First-principles data

Formula & Space group & System & Method & Remark & Result \\
\hline
Sc$_{2}$SeTe$_{2}$ & #166 & - & r²SCAN+rVV10 & - & elastic stiffness constant C$_{33}$ 44.28 GPa; elastic stiffness constant C$_{44}$ 13.71 GPa; ν$_{VRH}$ 0.227 \\
CrSb$_{2}$Se$_{6}$ & #146 & - & r²SCAN+rVV10 & - & net magnetization 0.24 Bohr magnetons per atom \\
TaCr$_{4}$Al$_{3}$ & #123 & - & r2SCAN & - & average volume per atom 14.3 Å3/atom \\
Zr$_{2}$NbWS$_{8}$ & #44 & - & HSE06+D3(BJ) & - & calculated VBM–CBM gap 0.00 eV \\
BaNa2SiS3Se & P1 & - & SG4 & - & electron effective mass 0.48 mₑ \\
URuB$_{4}$ & #65 & under uniaxial strain of +3% in the [001] direction & HSEsol & - & D(E) averaged from about 0.4 eV below to about 0.4 eV above E$_{F}$ 0.342 states/eV per atom \\
Sr$_{3}$Zn$_{4}$Si$_{2}$ & #12 & - & r2SCAN & - & d$_{min}$(Sr–first shell) 3.297 Å; longest Sr bond length in the first coordination shell 3.481 Å \\
TiCl2 & Fmm2 & +0.5% biaxial strain in the (010) plane & r²SCAN+D3(BJ) & - & calculated minimum vertical band gap 1.052 eV \\
Mg$_{2}$HgC$_{3}$N$_{6}$ & #12 & - & mTASK & - & electron effective mass 0.98 mₑ \\
CrAg$_{3}$ & #139 & - & mBEEF & - & net magnetization 0.00 Bohr magnetons per atom \\
Ca3Fe2O5Br2 & I4/mmm & -4.5% biaxial strain in the (001) plane & rev-vdW-DF2 & - & net magnetization 0.54 Bohr magnetons per atom \\
Pu$_{4}$LaCo$_{3}$ & #140 & - & r2SCAN & doubtful & net magnetization 2.61 Bohr magnetons per atom \\